{"formula": "α-cristobalite SiO₂(101) slab with single (Q3) silanols at a coverage of 4.9 nm⁻²", "case": "N atom (in C7H19HfN2O; bonded to 2 C and Hf; one of 2 alike) of the adsorbed product of the step O-Hf(NEtMe)3* + MeOH → O-Hf(NEtMe)2(OMe)* + HNEtMe (earlier: Hf(NEtMe)4 binds at O-H and loses NEtMe as HNEtMe), θ = 0.61 nm⁻²", "xc": "r2SCAN ΔSCF on r2SCAN+rVV10 geometries", "remark": "not checked against measurements; the product may have lower forms", "N 1s binding energy shift vs. N bound to 2 C and Hf in gaseous TEMAH [eV]": -0.14, "N 1s initial-state shift vs. N bonded to 2 C and Hf in TEMAHf vapor [eV]": 0.30, "final-state contribution to the N 1s core-level shift relative to N bonded to 2 C and Hf in gas-phase Hf(NEtMe)4 [eV]": -0.44}
{"formula": "hydroxylated monoclinic HfO₂(1̄11) surface (2.3 terminal OH/nm², 2.3 bridging OH/nm²)", "case": "N atom (in C6H18HfN3; bonded to 2 C and Hf) of reacted Hf(NMe2)4 (split into C6H18HfN3 (on Hf and O) and C2H7N (with H from the slab, with no bond to the surface)), θ = 0.76 nm⁻²", "xc": "r2SCAN ΔSCF on r2SCAN+rVV10 geometries", "remark": "not checked against measurements; other products may be lower", "ΔEB(N 1s) vs. N bonded to 2 C and 1 Hf in Hf(NMe2)4(g) [eV]": -0.36, "initial-state term of ΔEB(N 1s), referenced to N coordinated to 2 C and Hf in the free Hf(NMe₂)₄ molecule [eV]": 0.55, "screening contribution ΔE_scr to the N 1s XPS shift from N with 2 C and one Hf as nearest neighbours in Hf(NMe2)4 vapour [eV]": -0.91}
{"formula": "beta-Si₃N₄", "case": "Pt incorporated on the Si sublattice, charge 0, atom: N with 3 Si at 1.78 to 1.81 Å and 1 Pt at 2.45 Å, 2.5 Å from the defect", "xc": "HSE06 ΔSCF on r2SCAN geometries", "remark": "such values missed their lab check", "N 1s binding energy shift with respect to the corresponding site in the pristine bulk [eV]": 1.00, "N 1s binding energy minus its site-averaged value in the defect-free lattice [eV]": 1.11}